DFT results

Hg3SeTe2 in No. 156, Bi substitutional on Se, substituted fraction x = 1/4 by rev-vdW-DF2 (remark: doubtful: it includes the strain energy of another functional's geometry) -> energy of substitution 1.1 eV
rutile iridium oxide, Al substitutional on Ir, substituted fraction x = 1/8 by PBEsol -> energy of substitution -5.6 eV
Nb2CN in No. 164, Bi substitutional on Nb, +2% (0001) epitaxial strain, dopant fraction 1/18 by LDA (remark: doubtful: it includes the strain energy of another functional's geometry) -> energy of substitution 6.7 eV
YGe3 in No. 15, Zr substitutional on Y, substituted fraction x = 1/8 by r2SCAN -> energy of substitution 0.5 eV
ZnCdSe2 in No. 156, Bi substitutional on Se (next to 3 Cd and 1 Zn), substituted fraction x = 1/16 by PBEsol -> energy of substitution 2.6 eV
AlGa3In2Sb6 in No. 25, Te substitutional on Sb (site 2 of 4), substituted fraction x = 1/12 by PBEsol (remark: doubtful) -> energy of substitution 0.0 eV
Zr3Nb2Ga3 in P63/mcm, Cd substituting for Ga, 1 in 12 by PBEsol -> energy of substitution 1.9 eV
Mo2S2SeTe in No. 156, Bi substitutional on Se, substituted fraction x = 1/4 by PET-OMat-S+D3(BJ) (machine-learned potential) -> energy of substitution 1.7 eV